Simulation summary

rhombohedral YCu₃S₃ (space group R3̄, #148)
functional: DFT-r2SCAN
volume: 17.5 Å³/atom

orthorhombic Fe₈GaGe₂ (space group Immm, #71)
functional: DFT-r2SCAN
shear modulus: 39 GPa
Young's modulus: 107 GPa

hexagonal ScTaFe₄(112̄2) slab (space group P6̄m2, #187)
functional: DFT-r2SCAN
surface energy: 2.48 J/m2

monoclinic Mg₂HgZn₂S₅ (space group C2, #5)
functional: DFT-HSE06
theoretical band gap: 3.04 eV

monoclinic Ca₂Eu(BO₃)₂ (space group C2/c, #15)
functional: DFT-r2SCAN
remark: the magnetic order is undecided
largest atomic moment: 6.71 μB
magnetisation: 0.61 T
lead of parallel spins over the best other order: 0.0 meV per magnetic atom

Sr4TiO6 (space group R-3c)
functional: DFT-HSE06
theoretical least direct gap: 4.67 eV

Ba4ErRu3O12 (space group C2/m)
functional: DFT-r2SCAN
remark: 4f levels left out
theoretical least direct gap: 0.39 eV

tetragonal Ag₅Au₄Al (space group P4/m, #83)
functional: DFT-r2SCAN
bulk modulus: 123 GPa

tetragonal ZnAl₂S₄ (space group I4̄, #82)
functional: DFT-r2SCAN
electrons' distance to the next band at their edge: 0.11 eV
holes' least distance to the next band, among the states near their edge: 0.00 eV
hole mass in the lightest direction: 1.89 mₑ
hole mass in the heaviest direction: 2.13 mₑ
distance from the holes' edge to the other spin's: 0.00 eV
holes' distance to the next band at their edge: 0.31 eV

tetragonal KAg₂VO₄ (space group I4̄2d, #122)
functional: r²SCAN+rVV10
density: 5.42 g/cm³
cohesive energy: 4.54 eV/atom

orthorhombic SrSn₂Se₅ (space group Pbam, #55)
functional: DFT-HSE06
theoretical least direct gap: 0.89 eV
theoretical band gap with spin-orbit coupling: 0.80 eV

trigonal Ti₃Nb₂N₆(0001) slab (space group P3̄m1, #164)
functional: PET-MAD
adsorption energy of whole H2O by a learned potential, which relaxed the structures: -0.74 eV

kagome Fe3Sn2 (space group R-3m), interstitial H
functional: DFT-r2SCAN
remark: in a cell of 10 atoms
binding energy of one added H atom: -0.08 eV
volume that one added H atom takes up: 1.0 Å³

orthorhombic CsLi₃MgTe₃ (space group Cmme, #67)
functional: r²SCAN+rVV10
volume: 29.5 Å³/atom

orthorhombic SrAgAsS₃ (space group Pmn2₁, #31)
functional: DFT-r2SCAN
formation energy: -0.94 eV/atom

Bi20Se3 (space group P-3m1)
functional: r²SCAN+D4
bulk modulus: 33 GPa